First-principles data

[r²SCAN] TaFe2 (space group Fd-3m): magnetic moment per atom = 1.39 μB per atom